First-principles data

LDA+SOC run on Mg2LaZn2, (100) film, about 9 Å thick (on the ordered crystal's own axes), with Y for the outermost La finished: workfunction = 3.7 eV
HSE06 run on Ba3Al2Sn2, slab cut parallel to the (100) plane, ~11 Å thick, outermost Al replaced by Cd finished: workfunction = 3.2 eV